{"formula": "Ru monomer at a triangular-microfacet B step of Ru(0001) with every third edge atom replaced by Mn", "xc": "r2SCAN+rVV10", "remark": "this method missed its lab check on metal adatoms; the program warned about an electronic state; functionals disagree on its spin; the added element's arrangement is assumed", "adsorption energy at the step's foot, from the free atom (negative if bound) [eV]": -5.843}
{"formula": "single Ir adatom at an A-type step on Ir(111)", "xc": "r2SCAN+rVV10", "remark": "this method missed its lab check on metal adatoms", "adsorption energy at the step's foot, from the free atom (negative if bound) [eV]": -7.162}
{"formula": "single Rh adatom at an Co-substituted B-type step of Rh(111), with every second edge atom replaced by Co", "xc": "DFT-PBEsol", "remark": "the same calculation in r2SCAN+rVV10 missed its lab check on metal adatoms; the added element's arrangement is assumed", "adsorption energy at the step's foot, from the free atom (negative if bound) [eV]": -5.971}
{"formula": "single Cu adatom at a close-packed Cu(100) step with W occupying half of the edge sites in alternation", "xc": "r2SCAN+rVV10", "remark": "this method missed its lab check on metal adatoms; the added element's arrangement is assumed", "adsorption energy at the step's foot, from the free atom (negative if bound) [eV]": -4.009}
{"formula": "a single Ru adatom at an A step (with a square microfacet) of Ag(111)", "xc": "DFT-PBEsol", "remark": "the same calculation in r2SCAN+rVV10 missed its lab check on metal adatoms; the adatom is metastable, as it's lower once it enters or rearranges the surface", "adsorption energy at the step's foot, from the free atom (negative if bound) [eV]": -4.151}
{"formula": "isolated Al adatom at the A-type step (square microfacet) of Pt(111)", "xc": "RPBE", "remark": "the same calculation in r2SCAN+rVV10 missed its lab check on metal adatoms", "adsorption energy at the step's foot, from the free atom (negative if bound) [eV]": -5.427}
{"formula": "a single Ag adatom at an A step (with a square microfacet) of Co(0001)", "xc": "RPBE", "remark": "the same calculation in r2SCAN+rVV10 missed its lab check on metal adatoms", "adsorption energy at the step's foot, from the free atom (negative if bound) [eV]": -2.276}
{"formula": "single Mo adatom at a close-packed Mo(110) step with Co occupying half of the edge sites in alternation", "xc": "r2SCAN+rVV10", "remark": "this method missed its lab check on metal adatoms; the added element's arrangement is assumed", "adsorption energy at the step's foot, from the free atom (negative if bound) [eV]": -5.392}
{"formula": "single Al adatom at a B-type step on Al(111)", "xc": "r2SCAN+rVV10", "remark": "this method missed its lab check on metal adatoms", "adsorption energy at the step's foot, from the free atom (negative if bound) [eV]": -3.468}